Computed values

Calculations on KSn₂I₅ (Ima2) with r2SCAN+rVV10 yield a volume per atom of 38 Å3/atom. Calculations on Zn2Fe2O5 (P63/mmc) with r2SCAN+U yield a largest atomic magnetic moment of 3.67 μ_B, a μ_0M of 0.00 T and an energy of the lowest non-ferromagnetic order relative to the ferromagnetic state of -149 meV per magnetic atom. Calculations on Ti₂Cu₅In (P4/mmm) with DFT (r2SCAN) yield a bulk elastic modulus of 127 GPa. Calculations on NbNi2Be2 (I4/mmm) with DFT (r2SCAN) yield a density of 6.99 g/cm3, a ΔE vs. competing phases of 157 meV/atom, an atomisation energy per atom of 4.90 eV/atom and a total DOS at the Fermi energy of 0.75 per eV per atom. With DFT-PBE, we obtain for Ag₂CuMnO₄ (C2) a computed energy gap of 0.1 eV. Calculations on BaZnSi₂Te₆ (P1) with r2SCAN+rVV10 yield a magnetic moment per atom of 0.0 μB per atom. With DFT (r2SCAN), we obtain for Mn2Rh4GaGe (P4/nmm) a magnetic moment per atom of 1.1 μB per atom. Calculations on Cr2NiPt (I4/mmm) with DFT-PBE yield a magnetic moment per atom of 0.0 μB per atom. With DFT (r2SCAN), we obtain for K₂PtH₄ (P4/mmm) a computed energy gap of 1.7 eV. With HSEsol, we obtain for CuAlSnSe₄ (I4̄) a volume per atom of 24 Å3/atom. With DFT (r2SCAN), we obtain for Cu3MnFeS4 (I-42m) a largest atomic magnetic moment of 4.05 μ_B, a μ_0M of 0.00 T and an energy of the lowest non-ferromagnetic order relative to the ferromagnetic state of -232 meV per magnetic atom. With hybrid DFT (HSE06), we obtain for Tl2SnCl6 (Fm-3m) a computed energy gap of 3.5 eV.